Simulation summary

BaLaZn2Si2 (P-3m1, no. 164) / HSE03 / electronic DOS in a window of about ±0.2 eV centered on the Fermi energy 0.508 states/eV per atom
Mg2PbGePAs3 (P1, no. 1) / r²SCAN / average electron effective mass 0.09 m_0
WCuNi2 (I-4m2) / WC / electronic DOS in a window of about ±0.2 eV centered on the Fermi energy 0.934 states/eV per atom / mean Fermi speed 2.187 10⁵ m/s
Ag2Ga2SSe3 (C2, no. 5) / PET-OMat-S (machine-learned potential) / average volume per atom 25 Å³ per atom
TaNb6Pd (I4/mmm, no. 139) / AM05 / average volume per atom 17 Å³ per atom
Al4P3Sb (R3m, no. 160), +2.4% uniaxial strain along [0001] / PET-MAD-S 1.6 (machine-learned potential) / average volume per atom 23 Å³ per atom
YRhAuCu (Pmmm, no. 47) / HSE / average volume per atom 17 Å³ per atom
MgAg2SiSe4 (Pmn21, no. 31) / GGA-PBEsol / average volume per atom 24 Å³ per atom
Mg6TeS5 (Cm, no. 8) / GGA-PBEsol / Hill-averaged shear modulus G_H 16.77 GPa / VRH-averaged elastic modulus E 45.50 GPa / largest normal-mode wavenumber at the simulation cell's Brillouin-zone center 349.9 cm-1 / formation energy referenced to the F-43m phases of MgTe and MgS 20.89 meV per atom / Poisson's ratio (Hill) 0.357 / aggregate compressional wave velocity V_P 5.494 km s⁻¹
Ti2AlC (R-3m, no. 166) / LDA / electronic DOS in a window of about ±0.2 eV centered on the Fermi energy 0.378 states/eV per atom / mean Fermi speed 3.862 10⁵ m/s
Mg3Zn2Se5 (I-4m2), +3% uniaxial strain along [110], other dimensions held / TM / total energy per atom referenced to zero strain 4.706 meV per atom / σ (uniaxial, tension positive) 2.121 GPa
MgZn7O8 (P3m1), -3% biaxial strain in the (0001) plane / MACE-MPA-0 (machine-learned potential) / total energy per atom referenced to zero strain 15.55 meV per atom / mean biaxial stress (tension positive) -6.871 GPa